- bare a-Al2O3 surface, Cl atom (bonded to Ti, and to Al of the surface; one of 2 alike) of intact adsorbed TiCl4, coverage 0.90 per nm²: PBEsol ΔSCF on r2SCAN+rVV10 geometries (remark: its lab check passed, but had no case like this; one small patch, and a learned potential made the glass; at best metastable, as a reacted form is lower) binding energy Eb of the chlorine 2p3/2 level with respect to the vacuum level of the surface without adsorbates (calibrated to one measured line) 205.29 eV
- a-Si3N4 carrying 4.3 F and 4.3 NH per square nanometre, Cl atom (bonded to Al; one of 3 alike) of intact adsorbed AlCl3, coverage 0.86 per nm²: r2SCAN ΔSCF on r2SCAN+rVV10 geometries (remark: its lab check passed, but had no case like this; one small patch, and a learned potential made the glass; the surface is metastable, as it has a lower form) binding energy Eb of the chlorine 2p3/2 level with respect to the vacuum level of the surface without adsorbates (calibrated to one measured line) 203.71 eV
- diamond(111) slab whose top C atoms each bear a single H, Cl atom (in Cl3Hf; bonded to Hf; one of 3 alike) of the adsorbed product of the step C-H* + HfCl4 → C-HfCl3* + HCl, coverage 1.14 per nm²: PBEsol ΔSCF on r2SCAN+rVV10 geometries (remark: its lab check passed, but had no case like this; the product may have lower forms) binding energy Eb of the chlorine 2p3/2 level with respect to the vacuum level of the surface without adsorbates (calibrated to one measured line) 203.85 eV
- bare (010) face of beta-Ga2O3, Cl atom (in BCl2; bonded to B) of reacted BCl3 (split into BCl2 (on Ga and O) and Cl (on Ga)), coverage 0.73 per nm²: HSE06 ΔSCF on r2SCAN+rVV10 geometries (remark: its lab check passed, but had no case like this; the surface is metastable, as it has a lower form; other products may be lower) binding energy Eb of the chlorine 2p3/2 level with respect to the vacuum level of the surface without adsorbates (calibrated to one measured line) 205.29 eV